Computed values

| crystal | symmetry | functional | net moment [μB/atom] |
|---|---|---|---|
| LaPtSb | P6<sub>3</sub>/mmc, #194 | r2SCAN | 0.0 |